Calculated properties

amorphous InGaZnO$_4$ quenched at 270 K/ps, O atom (bonded to 1 In, 2 Ga and 1 Zn at 1.87 to 2.32 Å), non-defective cell, melt-quench realization 6 by r2SCAN with semicore states (remark: such values missed their lab check; a learned potential made the glass) => quadrupole coupling C_Q of ¹⁷O -3.55 MHz